Simulation summary

ZnGaAlO<sub>4</sub> in Imma, no. 74, under biaxial strain of +3% in the (100) plane by DFT (r2SCAN) → calculated E<sub>g</sub>^dir 3.420 eV